Calculated properties

crystal & symmetry & case & method & result \\
\hline
GeSi$_{8}$C & R3m, #160 & at 8 GPa & SG4 & mean density of states in a window of roughly ±0.2 eV centred on E$_{F}$ 0.111 states/eV per atom \\
TiCuIn & P6$_{3}$mc, #186 & on the lattice of HfCuIn & r2SCAN meta-GGA & calculated E$_{g}$ 0.00 eV \\